Computed values

orthorhombic tridymite (SiO2) (space group C2221) by PBEsol -> effective mass of electrons 0.55 mₑ [measured: SiO2 (amorphous): electron mass = 0.5 m_e (film, tunnelling effective mass, thermally grown thin oxide, Fowler-Nordheim tunnelling)]
ZrMo2Se8 (space group P-3m1) by rVV10 (remark: doubtful: the gap is so narrow that the bands may be inverted) -> effective mass of electrons 0.62 mₑ
Mg4MnCd3S4Te4 (space group Cm), +4.5% uniaxial strain along [010] by r2SCAN -> effective mass of electrons 0.22 mₑ
monoclinic Zn2CaCs2S4 (space group C2/m, #12), +1% uniaxial strain along [010] by PBEsol -> effective mass of electrons 0.28 mₑ
monoclinic SnPb3SeTe2S (space group C2, #5) by r2SCAN -> effective mass of electrons 0.19 mₑ
monoclinic C3Cl3N3 (space group C2/c, #15) by HSE06+D3 -> effective mass of electrons 2.27 mₑ
rhombohedral Ga5In2P7 (space group R3m, #160) by r2SCAN -> effective mass of electrons 0.19 mₑ
trigonal Cu2Mg2Ca3P4 (space group P-3m1, #164) by r2SCAN -> effective mass of electrons 0.54 mₑ
rhombohedral AlSc3O6 (space group R3, #146), at 9 GPa by r2SCAN (remark: doubtful) -> effective mass of electrons 2.29 mₑ
monoclinic carbon (C) (space group C2/m, #12), +0.5% uniaxial strain along [100] by HSE06 -> effective mass of electrons 0.43 mₑ [measured: unstrained C (diamond, Fd-3m): electron mass = 0.386 m_e (single crystal, conductivity, time-resolved cyclotron resonance)]
Al7Sb5As2 (space group R3m), +2% biaxial strain in the (0001) plane, other dimensions held by PBEsol -> effective mass of electrons 0.14 mₑ
cubic Al2RuTi (space group F-43m, #216), +1.5% biaxial strain in the (111) plane by LDA (remark: doubtful: the gap is so narrow that the bands may be inverted) -> effective mass of electrons 0.37 mₑ
WAlO4 (space group C2/m), +1% biaxial strain in the (100) plane by r2SCAN-L (remark: doubtful) -> effective mass of electrons 3.83 mₑ
triclinic RbSO4F (space group P-1, #2) by PBEsol+D3 (remark: doubtful) -> effective mass of electrons 6.87 mₑ
Ag2CO3 (space group P21/m) by r2SCAN -> effective mass of electrons 0.72 mₑ
triclinic ordered Ba0.5Sr0.5In2O4 (space group P1, #1) by LDA -> effective mass of electrons 0.25 mₑ
C5H13Cl3N2Cd (space group P21) by r2SCAN+D3(BJ) -> effective mass of electrons 1.27 mₑ
orthorhombic Bi2S2Se (space group Pnnm, #58) by TASK (remark: doubtful) -> effective mass of electrons 0.21 mₑ
scheelite-type zirconium(IV) silicate by r2SCAN (remark: doubtful) -> effective mass of electrons 3.80 mₑ
hexagonal YHCl2 (space group P63/mmc, #194), +1% uniaxial strain along [1-100], other dimensions held by GLLB-SC -> effective mass of electrons 1.46 mₑ
rhombohedral Tl2PbCaSe2Br2 (space group R3m, #160) by optB88-vdW -> effective mass of electrons 0.55 mₑ
rhombohedral H6SeSBr2 (space group R3m, #160), -0.5% biaxial strain in the (0001) plane by HSE06+D3 -> effective mass of electrons 0.36 mₑ
monoclinic Mg2SO4 (space group P2/c, #13) by r2SCAN+D3(BJ) (remark: doubtful) -> effective mass of electrons 0.57 mₑ
tetragonal CuPN2 (space group I-42d, #122), -0.8% uniaxial strain along [001] by PBEsol -> effective mass of electrons 0.42 mₑ
beta-stannous selenide, +3% biaxial strain in the (001) plane, other dimensions held by LDA (remark: doubtful: the gap is so narrow that the bands may be inverted) -> effective mass of electrons 0.21 mₑ
Mg2LaTaO6 (space group R-3), +3% uniaxial strain along [11-20] by PBEsol (remark: doubtful: two programs disagree under PBEsol) -> effective mass of electrons 0.86 mₑ
tetragonal Ca3PClBr2 (space group P4/mmm, #123), on the lattice of Ca3AsClBr2 by PBEsol -> effective mass of electrons 0.41 mₑ
trigonal InSbSSe2 (space group P3m1, #156), -0.5% uniaxial strain along [11-20] by OFR2 -> effective mass of electrons 0.17 mₑ
tetragonal CH4N2Se (space group P-421m, #113), +2% biaxial strain in the (001) plane by r2SCAN+D3(BJ) (remark: doubtful: the result may have an error that comes from the set-up or the analysis) -> effective mass of electrons 2.09 mₑ
cubic C4H6AuF6N2P (space group Pa-3, #205), -2% uniaxial strain along [110] by rVV10 -> effective mass of electrons 1.80 mₑ
rhombohedral CuCsF6 (space group R-3, #148) by r2SCAN (remark: doubtful) -> effective mass of electrons 3.80 mₑ
monoclinic I2Br (space group C2, #5), -0.5% uniaxial strain along [100] by PBEsol+D3(BJ) -> effective mass of electrons 0.72 mₑ